Calculated properties

* HfAl2 (Cmmm): SevenNet-l3i5 (machine-learned potential) shear modulus (VRH average) 38.82 GPa, isotropic Young's modulus in the Voigt–Reuss–Hill (VRH) scheme 104.7 GPa, Poisson's ratio (Hill) 0.348, isotropic aggregate V_P 4.802 km/s, polycrystalline transverse sound velocity 2.318 km/s, Debye temperature from elastic constants 297.0 K
* tetragonal LaBiO₂Te (No. 107): PET-OMat-S (machine-learned potential) (remark: without LO-TO splitting) top zone-centre optical mode 388 cm-1
* cubic MoCu₂ (No. 227): WC heat of formation 0.20 eV per atom
* tetragonal MgAgZn₂Se₄ (No. 121): HSE (remark: doubtful: the average over energy may be far from the value at the Fermi level itself, and can even change the other way) electronic DOS in a window of about ±0.2 eV centered on the Fermi energy 0.501 states/eV per atom
* tetragonal Ta₂NbSi₂ (No. 127): LDA (VWN) (remark: doubtful: it includes the strain energy of another functional's geometry) energy of mixing ΔE_mix (reference states: Nb₃Si₂ and Ta₃Si₂, both in space group P4/mbm) 16.55 meV per atom
* tetragonal Cs₂MgSiS₄ (No. 121): rMGGAC m_e* 0.39 mₑ
* orthorhombic GaAl₂Sb₃ (No. 21): GGA-PBEsol (remark: without LO-TO splitting) top zone-centre optical mode 329 cm-1
* monoclinic ZnHfSiO₅ (No. 15): r²SCAN+D3(BJ)-ATM (remark: doubtful: it includes the strain energy of another functional's geometry) heat of formation -2.93 eV per atom
* sphalerite-type cadmium(II) selenide, +1.5% uniaxial strain along [110]: PBE0 calculated energy band gap 2.09 eV; vs experiment: unstrained CdSe (sphalerite, F-43m): band gap 1.7 eV (300 K, direct)
* tetragonal Ir₅Al₄Ge (No. 123), +2% uniaxial strain along [110]: HSE electronic DOS in a window of about ±0.2 eV centered on the Fermi energy 0.198 states/eV per atom, strain energy per atom 4.967 meV per atom, uniaxial stress (+ tensile, − compressive) 5.766 GPa
* cubic TiRh₄Pt (No. 216): r²SCAN+rVV10 electronic DOS in a window of about ±0.2 eV centered on the Fermi energy 1.454 states/eV per atom
* Y10CuAu (I4/mmm): PET-OMat-S (machine-learned potential) lowest ω_opt(Γ) (< 0 if imaginary) 35.31 cm-1
* trigonal NaLiCdO₂ (No. 156), +3% biaxial strain in the (11-20) plane, other dimensions held: GGA-PBEsol (remark: doubtful) mean high-frequency relative permittivity 4.619, directionally averaged long-wavelength refractive index 2.149
* Sn3HgS4 (Cmmm): GGA-PBEsol heat of formation -0.37 eV per atom
* Al2Ga2TeSSe4 (Pm): PET-MAD-S 1.6+D3(BJ) (machine-learned potential) bulk modulus B_0 40 GPa
* Hf2AsP (R3m): MACE-MPA-0 (machine-learned potential) lowest ω_opt(Γ) (< 0 if imaginary) 89.13 cm-1
* rhombohedral Ca₃SeO₆ (No. 148): MACE-MPA-0+D3(BJ) (machine-learned potential) bulk modulus B_0 124 GPa
* orthorhombic KCuS (No. 62): GGA-PBEsol mean atomic volume 28.7 Å³/atom
* tetragonal YZn₂Ga₂ (No. 139), at 3 GPa: r²SCAN unit-cell parameter a 4.045 Å, c 10.61 Å, density 6.871 g/cc, mean nearest-neighbour distance 2.556 Å, shortest Ga–neighbor distance in the first coordination shell 2.508 Å, maximum first-shell Ga–neighbour separation r_max 2.508 Å
* monoclinic ordered Si₀.₅Ge₀.₁₂₅Sn₀.₃₇₅ (No. 8): SevenNet-l3i5 (machine-learned potential) heat of formation 0.13 eV per atom
* tetragonal W₂GeP (No. 99): DFT-LDA heat of formation -0.18 eV per atom
* monoclinic CuCdI₃ (No. 12): r²SCAN+D3(BJ) low-frequency dielectric constant 8.6
* tetragonal CaYSe₂ (No. 123): revTPSS electronic DOS in a window of about ±0.2 eV centered on the Fermi energy 0.309 states/eV per atom, Fermi velocity averaged over the Fermi surface 7.734 10⁵ m/s
* trigonal Ba₃FeBi₂O₉ (No. 164), +4.5% shear strain between [11-20] and [1-100]: HSE electronic DOS in a window of about ±0.4 eV centered on the Fermi energy 0.061 states/eV per atom, spin polarization around the Fermi energy -38.35 %, largest local spin magnetic moment μ_spin 4.088 μ_B, strain energy per atom 6.997 meV per atom, shear stress 3.369 GPa
* MoWGe2Si2 (Cmmm): HISS calculated energy band gap 0.00 eV
* CsLuO2 (P63/mmc): GGA-PBEsol directionally averaged hole effective mass (harmonic mean) 1.067 mₑ, shear modulus (VRH average) 48.38 GPa, isotropic Young's modulus in the Voigt–Reuss–Hill (VRH) scheme 123.6 GPa, C11 202.6 GPa, C12 57.95 GPa
* AuAg (P-3m1): PBEsol+SOC electronic DOS in a window of about ±0.2 eV centered on the Fermi energy 0.312 states/eV per atom, Fermi velocity averaged over the Fermi surface 11.75 10⁵ m/s
* cubic PdAu₇ (No. 225): optB86b-vdW mean atomic volume 17.1 Å³/atom
* SrLaAl2Si2 (P-3m1): HSE calculated energy band gap 0.00 eV
* monoclinic Sr₄PbTe₃Se₂ (No. 8): r²SCAN+rVV10 (remark: doubtful: it includes the strain energy of another functional's geometry) heat of formation -1.83 eV per atom
* trigonal ordered TiTa₀.₅Nb₁.₅ (No. 156): HSE calculated energy band gap 0.00 eV
* monoclinic ordered PbSnSeS₀.₅Te₀.₅ (No. 8), +3% biaxial strain in the (001) plane: revTPSS calculated energy band gap 0.28 eV